Simulation summary

Crystal & Symmetry & Functional & Result \\
\hline
scheelite lutetium niobate & - & N12 & average ε$_{∞}$ 4.716; isotropically averaged refractive index n(λ → ∞) 2.172; linear birefringence (e-ray index minus o-ray index) -0.078 \\
magnesium mercury sulfide MgHg$_{3}$S$_{4}$ & P$\bar{4}$3m & GW (G₀W₀@r2SCAN) & calculated minimum direct band gap 1.283 eV \\